DFT results

r2SCAN meta-GGA gives Au2Ag4In3Sn (space group Amm2) (remark: doubtful: the cell and its end members may not have kept one structure) a ΔE_mix vs. I4mm AuAg2In2 and I4mm AuAg2Sn2 of 8.324 meV per atom.
DFT (PBEsol) gives Gd3ScCu16Ga4 (space group P-43m, no. 215) a mean atomic volume of 14.2 Å³/atom.